First-principles data

compound, case, theory, remark, result
bilayer of GaSe-type Ga2SSe (Se-Ga-Ga-S from the bottom) on SnS2 in AbC BaaB stacking, "sites lettered from the bottom, anions in capitals, strained to a common lattice", rev-vdW-DF2, not checked against measurements; sensitive to the choice of valence shells, energy relative to AbC AccA stacking 8.72 meV per unit cell; interlayer spacing d (between the facing atomic planes) 3.121 Å
bilayer of GaSe-type GaInSe2 (Se-Ga-In-Se from the bottom) on ZrSe2 with its upper layer shifted 5/12 of the cell's long diagonal from AbC CbbC stacking, "sites lettered from the bottom, anions in capitals, strained to a common lattice, AbC AccA is at 1/3", r2SCAN+rVV10, not checked against measurements, energy relative to AbC AccA stacking 10.26 meV per unit cell; interlayer spacing d (between the facing atomic planes) 3.242 Å; electrostatic potential of the top vacuum region relative to the bottom one -233.3 mV
bilayer of GaSe-type GaInSe2 (Se-Ga-In-Se from the bottom) on SnSe2 in AbC CbbC stacking, "sites lettered from the bottom, anions in capitals, strained to a common lattice", rev-vdW-DF2, not checked against measurements; sensitive to the choice of valence shells, energy relative to AbC AccA stacking 82.43 meV per unit cell; interlayer spacing d (between the facing atomic planes) 3.793 Å